Simulation summary

Formula, Symmetry, System, Theory, Hole mass (harmonic mean over directions) [m_e], Energy relative to the unstrained cell [meV/atom], "Uniaxial stress, positive in tension [GPa]"
Hf4SO7, P1, +2% uniaxial strain parallel to [010], LDA, 1.465, 2.459, 3.597